| compound | system | functional | remark | adsorption energy with surface reaction, referenced to the gas-phase molecule (exothermic negative) [eV] |
|---|---|---|---|---|
| adsorbed MoCl5 on a dried amorphous SiO2 surface having strained, exposed Si atoms and 1.4 free OH groups per nm² | coverage 0.69 per nm², reacted: split into MoCl4 (on O) and Cl (on Si), 1 Mo-Cl bond opened | RPBE-D3//r2SCAN+rVV10 | the same calculation in r2SCAN+rVV10 missed its lab check; one small patch, and a learned potential made the glass; the surface is metastable, as it has a lower form; other products may be lower | -2.88 |